compound	system	theory	remark	initial-state Ga 1s core-level shift (CLS) from the mean Ga binding energy in the defect-free film [eV]	initial-state Ga 1s core-level shift (CLS) from the same atom's binding energy in the pristine structure [eV]
non-crystalline InGaZnO4	Ga atom (bonded to 4 O; 2.98 Å from the defect) at an O vacancy (charge +2; the missing O was bonded to 3 In and 1 Zn; nearest metals In at 2.1 Å, Zn at 2.2 Å, In at 2.4 Å, In at 2.9 Å and Ga at 3.0 Å)	r2SCAN meta-GGA	not checked against measurements; a learned potential made the glass; without the cell's charged background, about 0.2 eV higher per unit of positive charge; with the core hole its sign may differ	0.02	0.05